* CoCp(CO)2 adsorbed on Si(110), with one H on each top Si atom, non-dissociative adsorption, θ = 0.80 nm⁻²: r2SCAN+rVV10 shortest nonbonded distance from adsorbate O to surface H 2.71 Å, largest change in Co-C bond length on adsorption -0.037 Å, largest change in C-C bond length on adsorption -0.024 Å
* W(CO)₆ on H-terminated 4H-SiC(0001), all top-layer Si dangling bonds capped by H, non-dissociative adsorption, θ = 1.02 nm⁻²: r2SCAN+rVV10 shortest nonbonded distance from adsorbate O to surface H 2.78 Å